rev-vdW-DF2 gives a 2D sheet of FeTiCl6 (space group R3, no. 146) (1L nanosheet) a largest spin moment on one atom of 3.558 μB.
r2SCAN gives the (11-20) CSi3 surface (space group R3m, no. 160) (slab thickness = 9.9 Å) a density of states within about 0.2 eV of the Fermi level of 0.256 states/eV per atom.